amorphous InGaZnO4 of low density (4.75 g/cm³), In atom (neighbours O at 2.06, 2.08, 2.10 and 2.23 Å; nearest metal Zn at 3.00 Å; 2.46 Å from the defect) at an O vacancy holding two H (charge +1; as H2; the missing O was bonded to 2 In, 1 Ga and 1 Zn; nearest metals Zn at 2.2 Å, Ga at 2.3 Å, In at 2.6 Å, In at 2.6 Å and Ga at 3.2 Å)
functional: LAK on r2SCAN geometries
remark: a learned potential made the glass; this form is never the stable one in HSE06
site-projected s spin magnetisation (PAW sphere): 0.003 electrons
p spin population ρp inside the atom's PAW sphere: 0.003 electrons
l = 2 spin population in the atom's PAW augmentation sphere: 0.003 electrons

adlayer of Cp on Al/Ir-terminated IrAl(110), periodic surface cell of 1.79 square nanometres
functional: RPBE//rev-vdW-DF2
remark: not checked against measurements; lies above a mixture of thinner and denser layers in rev-vdW-DF2
mean energy of formation per adsorbate from CH4(g) and H2(g) at 3.4 per nm²: 6.99 eV

gas-phase dissociative ionization e⁻ + SiH2(iPr) → SiH(iPr)⁺ + H + 2 e⁻
functional: ωB97M-V//ωB97X-D3(BJ)
remark: not checked against measurements
thermochemical threshold Eth(0 K): 10.65 eV

WF6 adsorbed on bare β-Mo2N(001), coverage 0.69 per nm², intact
functional: vdW-DF2
remark: the same calculation in r2SCAN+rVV10 missed its lab check; the surface is metastable, as it has a lower form
ΔE_ads (negative means binding): -2.41 eV

SrPb3 (Pm-3m), DFT-r2SCAN optimised crystal structure
functional: PBEsol + Boltzmann transport with a constant relaxation time
remark: the same calculation in r2SCAN missed its lab check on Hall coefficients for a constant mean free path; the lattice has imaginary phonons at 295 K in one or more functionals
normal Hall coefficient at 295 K (low field, negative for n-type conduction): -8.90 ×10⁻¹⁰ m³/C

ionizing collision of an electron with a free WF2Cl2 molecule producing WFCl2 + F⁺ + 2e
functional: r2SCAN-D4//ωB97X-D3(BJ)
remark: not checked against measurements
thermochemical threshold Eth(0 K): 22.69 eV

single Zr atom on unsupported 1H-phase TaS2 monolayer with one Ta atom removed
functional: rev-vdW-DF2
remark: not checked against measurements; leaving the opening costs more
energy barrier for passing through the monolayer from its lowest-energy site: 3.63 eV

(111) superlattice composed of the perovskites SrTiO3 and CaHfO3, 2 and 2 cation planes in turn, stress-free, space group R3, pseudocubic axes a ≤ b ≤ c
functional: PBEsol
remark: the same calculation in PBEsol on the r2SCAN+rVV10 structure missed its lab check
electronic contribution to the permittivity along a: 5.04
relative permittivity at optical frequencies for E ∥ b: 5.04
electronic (ion-clamped) permittivity along c: 5.05

an isolated pair of neutral Sb and I atoms, lowest electronic state found, spin-unrestricted
functional: scalar-relativistic LDA
remark: unlike r2SCAN's
N↑ − N↓ at 0.7 Å separation: 2

bare amorphous Al2O3, Cl atom (in Cl3Hf; bonded to Hf; Cl-Hf 2.35 Å) of reacted HfCl4 (split into Cl3Hf (on Al and O) and Cl (on Al)), coverage 0.90 per nm²
functional: r2SCAN on r2SCAN+rVV10 geometries
remark: one small patch, and a learned potential made the glass; other products may be lower
ground-state q_Bader(Cl): -0.61 e
QTAIM charge of Cl in the presence of the core hole, including the hole's charge: 0.10 e
gain in QTAIM electron population of the adsorbate due to the core hole (exaggerates the charge transfer): 0.17

acid dissociation [Ni(NH2OH)(H2O)5]²⁺ ⇌ [Ni(NH2O)(H2O)5]⁺ + H⁺ in water, ligand, in any protonation state: hydroxylamine
functional: r2SCAN-D4/SMD//B3LYP-D4 with no outer waters and a literature proton hydration energy
remark: the same calculation in ωB97M-V/SMD missed its lab check; the method's mean absolute error on like measurements is 4.0 log units
−log₁₀ Ka (T = 25 °C): 9.2

adsorbate-free Cu(100) surface, ordered monolayer of the phosphonic acid C6H7O3P (R-PO(OH)2 → RPO3* + H2, R = phenyl), 4.51 molecules/nm², 2 per cell
functional: r2SCAN+rVV10 on rev-vdW-DF2 geometries
remark: not checked against measurements
energy change per molecule on reaction of the gas with the uncoated surface (negative if energy is released): -1.79 eV
substrate work function before coating: 4.65 eV

clean Si-Co-Si trilayer-terminated CoSi2(111) with adsorbed WF6, not dissociated, surface concentration 0.91E14 cm-2
functional: r2SCAN+rVV10
remark: not checked against measurements; at best metastable, as a reacted form is lower in r2SCAN+rVV10
ΔE_ads (negative means binding): -0.30 eV

a-SiO2 slab with 4.1 surface OH per nm², reaction [C2H3O2]* + Hf(NEtMe)4 → NEtMe* + [C2H3O2]Hf(NEtMe)3 (Hf(NEtMe)4 = tetrakis(ethylmethylamido)hafnium) at a full inhibitor layer of acetic acid (bound by AcOH + OH* → C2H3O2* + H2O; 3.4 per nm²), 1.45 nm² periodic slab model
functional: HSE06-D3(BJ)//r2SCAN+rVV10
remark: not checked against measurements; one patch of a glass that a learned potential made; the slab has a lower form
adsorbed-product state energy with respect to the isolated reactants: -1.39 eV
reaction energy from the separated reactants to the separated products: -0.62 eV

β-Si3N4 (P63/m), N on Si's site, charge 0, spin 1/2, about C1 symmetry, nucleus: N with 1 N at 1.41 Å and 2 Si at 1.79 to 1.82 Å, 1.41 Å from the atom with the most spin
functional: DD-PBE0 on HSE06 geometries
¹⁴N isotropic hyperfine coupling constant: 5.10 MHz
dipolar hyperfine coupling T of ¹⁴N (A∥ = A_iso + 2T): 7.94 MHz
¹⁴N NQCC: 5.64 MHz
integrated spin magnetization in the atom's Voronoi volume: 0.135 electrons

Si(100)(2×1) with 0.5 ML OH and 0.5 ML H paired on each dimer, with OH confined to one side of the row, C atom (in C4F5; bonded to 2 F and C; 1.1 Å above the adsorbate-free surface's top heavy atom) of reacted hexafluorobutadiene (split into C4F5 (on Si) and F (on Si)), adsorbed at an areal density of 0.85/nm²
functional: PBEsol ΔSCF on r2SCAN+rVV10 geometries
remark: not checked against measurements; other products may be lower; less sure, as electrons probably drifted into a level that the hole pulls down
BE(C 1s) − BE(C 1s, C bonded to 2 F and C in C4F6 gas): -2.44 eV

gas-phase dissociative electron attachment e⁻ + ZrPhCl3 → ZrPhCl2 + Cl⁻
functional: B2GP-PLYP-D3(BJ)//ωB97X-D3(BJ)
remark: not checked against measurements
thermochemical threshold Eth(0 K): 1.64 eV

a free-standing (112) film of 8 cation layers cut from tetragonal (P42/nmc) Hf0.5Zr0.5O2, indexed on a 3.6 × 3.6 × 5.2 Å cell, Hf and Zr in alternate planes, at -1.5% biaxial strain, bare
functional: one-shot HSE06 on r2SCAN+rVV10 orbitals and geometries
remark: not checked against measurements; the k-mesh can miss a band edge
electron affinity Eea of the termination with the higher vacuum energy, using the bulk conduction band edge: 1.91 eV
χ (bulk CBM, lower-E_vac side): 1.85 eV

free-standing InSe monolayer with an In adatom
functional: dielectric-dependent range-separated hybrid r2SCAN
preferred charge state when the Fermi level lies at the middle of the band gap: 1 e
q_max (stable charge states): 1 e
most negative stable charge state: -1 e

hydrogenated amorphous carbon (a-C:H) with 36% H (modelled as C96H54), one NH3 molecule
functional: transition-state theory on r2SCAN+rVV10
remark: not checked against measurements; the glass is a bond-switching model; may hold only below about 10^4 Pa; for the intact gas, which may also react with the glass; uncertain by an order of magnitude or more; a real film may be far more permeable
log10 of the permeation coefficient in mol/(m·s·Pa) (low-pressure limit, 25 °C, median of 5 cells): -43.0

amorphous Ga-Zn oxide (Ga:Zn = 1:2), O vacancy (charge +1; the missing O was bonded to 1 Ga and 3 Zn; nearest metals Ga at 1.6 Å, Zn at 2.3 Å, Zn at 2.4 Å, Zn at 2.5 Å and Ga at 3.5 Å)
functional: HSE06 on r2SCAN geometries
remark: not checked against measurements; a learned potential made the glass; this form is never the stable one in HSE06
standard deviation of the full EPR spectrum due to In, Ga and H hyperfine splittings: 75.3 mT
rms width of the whole ESR spectrum from In, Ga and H hyperfine coupling with the dominant nucleus omitted: 1.2 mT
spin PR (fraction of the ~160-atom supercell): 0.036

alpha-SnO, Al_i
functional: r2SCAN+rVV10 with HSE06 band edges
remark: a lower state may be missing; a further charge may be stable; this method missed its lab check
highest thermodynamically stable charge state: 1 e
lowest stable charge state: 0.00 e

single gas-phase pair of neutral N and Mo atoms, lowest state found, a positive value means Mo is the positive end of the dipole
functional: scalar-relativistic r2SCAN
dipole moment function μ(R) at R = 1 Å: -2.06 D
dipole moment function μ(R) at R = 1.1 Å: -1.14 D
dipole moment function μ(R) at R = 1.2 Å: -0.16 D
dipole moment function μ(R) at R = 1.3 Å: 0.79 D
dipole moment function μ(R) at R = 1.4 Å: 1.65 D
dipole moment function μ(R) at R = 1.5 Å: 2.39 D

aluminum (111) surface, bare before adsorption, with 3.6 × 10¹⁴ F atoms/cm² adsorbed, in-plane supercell area: 0.83 nm2
functional: r2SCAN+rVV10
remark: a rebuilt layer, which a real surface needn't reach; from a provisional projection
average ICOHP of the intact Al–Al back bonds before surface modification, for a lifted surface Al that binds 3 added F: -2.21 eV
average ICOHP of the intact back bonds to Al after modification, for a lifted surface Al atom bonded to 3 added F: -2.54 eV

TiN(111)/orthorhombic Hf0.5Zr0.5O2/TiN(111) stack with 5.6 additional O atoms per nm², mean line of the regular O atoms 3 to 5.5 Å from the metal in the orthorhombic Hf0.5Zr0.5O2 in a stack
functional: r2SCAN ΔSCF
remark: one small model of the interface; the oxide has a head-to-head domain wall; the oxide's binding energies are probably too high
BE(O 1s) from the Fermi level after calibration against a single measured line: 531.78 eV

bare Ru(0001), reaction HfCp2Cl2 → C10H9Cl2Hf* + H* (by C-H scission; HfCp2Cl2 = dichlorobis(cyclopentadienyl)hafnium), 1.01 nm² cell
functional: r2SCAN+rVV10
remark: other bonds change too
atoms-in-molecules (AIM) charge of the reacting Ru atom at the transition state: 0.10 e
atoms-in-molecules (AIM) charge of the reacting C atom at the transition state: -0.35 e
atoms-in-molecules (AIM) charge of the reacting H atom at the transition state: -0.03 e

amorphous indium gallium zinc oxide with an atomic ratio of In:Ga:Zn = 1:4:1, Ga atom (bonded to 4 O; to 5 O without the defect; 2.12 Å from the defect) at an O vacancy (charge 0; the missing O was bonded to 3 Ga; nearest metals Ga at 1.4 Å, Ga at 1.6 Å, Ga at 2.1 Å, Ga at 2.8 Å and Ga at 3.4 Å)
functional: r2SCAN
remark: such values missed their lab check; a learned potential made the glass
⁷¹Ga quadrupolar coupling constant C_Q: -22.4 MHz
EFG asymmetry parameter η: 0.16

free-standing GaS monolayer with an Cl adatom
functional: HSE06
remark: such sites, shapes and spins missed their lab check
net magnetic moment from spin at q = +1: 0.0 μB
d(Cl–Ga) to the nearest neighbour at q = +1: 2.14 Å
net atomic charge of Cl from Bader analysis, charge state +1: -0.57 e
net magnetic moment from spin at q = 0: 1 μB
d(Cl–Ga) to the nearest neighbour at q = 0: 2.16 Å
z(Cl) − z(outer atomic plane), charge state q = 0: 2.79 Å

the reaction SiH2I* → SiHI* + H* on Si-terminated C49-TiSi2(021) (axes a < c < b)
functional: harmonic transition-state theory on r2SCAN+rVV10//rev-vdW-DF2
remark: the same calculation in rev-vdW-DF2 missed its lab check on barriers
log10 of the forward rate constant in s⁻¹ at 200 °C: 9.4
log10 of the forward rate constant in s⁻¹ at 300 °C: 10.1
log10 of the forward rate constant in s⁻¹ at 400 °C: 10.6
log10 of the backward rate constant in site⁻¹ s⁻¹ at 300 °C and unit coverages: 6.9

GaN, Ti_i
functional: r2SCAN
Ti–N nearest-neighbour bond length for charge +4: 1.92 Å
Ti–N nearest-neighbour bond length for charge +3: 1.85 Å
Ti–N nearest-neighbour bond length for charge +2: 2.10 Å

the reaction CH3N* → CH3* + N* on Al-terminated Al3Ti(110)
functional: optB88-vdW//rev-vdW-DF2
remark: not checked against measurements
ΔrE for separately adsorbed species: 0.05 eV

a-HfO2 slab with 6.7 surface OH per nm², reaction O-[C5H13O2Si]* + Hf(OtBu)4 → O-Hf(OtBu)3* + [C5H13O2Si]OtBu* (Hf(OtBu)4 = tetrakis(tert-butoxo)hafnium) at a full inhibitor layer of trimethoxy(propyl)silane (bound by Si(nPr)(OMe)3 + H* → SiC5H13O2* + CH4O; 2.5 per nm²), less one molecule per cell,, 1.19 nm² periodic slab model
functional: HSE06-D3(BJ)//r2SCAN+rVV10
remark: not checked against measurements; an unconfirmed saddle; one patch of a glass that a learned potential made
saddle-point energy relative to the isolated reactants: 0.80 eV